According to PBE0@PBE, rock salt NaF (uniaxial ε_[110] = +2%, ε$_⊥$ = 0) has a calculated E$_{gap}$ of 8.89 eV. In the lab, unstrained NaF (Fm-3m) shows a band gap of 11.5 eV.
At the MACE-MPA-0 (machine-learned potential) level, Pb$_2$ZrHfO$_6$ (Amm2, No. 38) (remark: without LO-TO splitting) shows a top zone-centre optical mode of 697 1/cm.
According to SevenNet-0 (machine-learned potential), BiAsO$_4$ (I$\bar{4}$, No. 82) (P = 0.5 GPa) has a wavenumber of the lowest-lying optical phonon at the Brillouin zone centre (negative if imaginary) of 51.13 1/cm.
According to PBE, Y$_2$WO$_6$ (Cmce, No. 64) (keeping the Bi$_2$WO$_6$ lattice) (remark: doubtful) has an electron effective mass of 0.44 m_0.